Calculated properties

[transition-state theory with Eckart tunneling on PW6B95-D3(BJ)//ωB97X-D3(BJ)] the gas-phase oxidative addition Rh(C2H4)2(acac) + CH3OH → RhH(C2H4)2(CH3O)(acac), acac: acetylacetonate (remark: the same calculation in ωB97M-V missed its lab check on rates; may be far slower at low pressure): common logarithm of the high-pressure limiting rate coefficient in cm³ molecule⁻¹ s⁻¹ at 100 °C = -37.7, common logarithm of the high-pressure limiting rate coefficient in cm³ molecule⁻¹ s⁻¹ at 200 °C = -32.9, common logarithm of the high-pressure limiting rate coefficient in cm³ molecule⁻¹ s⁻¹ at 300 °C = -29.6, common logarithm of the high-pressure limiting rate coefficient in cm³ molecule⁻¹ s⁻¹ at 400 °C = -27.3
[transition-state theory with Eckart tunneling on PW6B95-D3(BJ)//ωB97X-D3(BJ)] gas-phase ligand exchange NbH3Cp2 + Al(CH3)3 → NbH3(CH3)Cp + Al(CH3)2Cp (remark: not checked against measurements; one step's saddle wasn't found in DFT): common logarithm of the high-pressure limiting rate coefficient in cm³ molecule⁻¹ s⁻¹ at 100 °C = -37.4, common logarithm of the high-pressure limiting rate coefficient in cm³ molecule⁻¹ s⁻¹ at 200 °C = -31.4, common logarithm of the high-pressure limiting rate coefficient in cm³ molecule⁻¹ s⁻¹ at 300 °C = -28.3, common logarithm of the high-pressure limiting rate coefficient in cm³ molecule⁻¹ s⁻¹ at 400 °C = -26.3
[transition-state theory with Eckart tunneling on r2SCAN-D4//ωB97X-D3(BJ)] the gas-phase protolysis GeH(NH2)3 + NH3 → Ge(NH2)4 + H2 (remark: the same calculation in ωB97M-V missed its lab check on rates): common logarithm of the high-pressure limiting rate coefficient in cm³ molecule⁻¹ s⁻¹ at 100 °C = -33.9, common logarithm of the high-pressure limiting rate coefficient in cm³ molecule⁻¹ s⁻¹ at 200 °C = -29.8, common logarithm of the high-pressure limiting rate coefficient in cm³ molecule⁻¹ s⁻¹ at 300 °C = -27.1, common logarithm of the high-pressure limiting rate coefficient in cm³ molecule⁻¹ s⁻¹ at 400 °C = -25.1
[transition-state theory with Eckart tunneling on r2SCAN-D4//ωB97X-D3(BJ)] gas-phase addition Mo((CH3)3CN)2Cl2 + HCl → Mo((CH3)3CNH)((CH3)3CN)Cl3 (remark: not checked against measurements; may be far slower at low pressure): common logarithm of the high-pressure limiting rate coefficient in cm³ molecule⁻¹ s⁻¹ at 100 °C = -13.5, common logarithm of the high-pressure limiting rate coefficient in cm³ molecule⁻¹ s⁻¹ at 200 °C = -13.5, common logarithm of the high-pressure limiting rate coefficient in cm³ molecule⁻¹ s⁻¹ at 300 °C = -13.5, common logarithm of the high-pressure limiting rate coefficient in cm³ molecule⁻¹ s⁻¹ at 400 °C = -13.4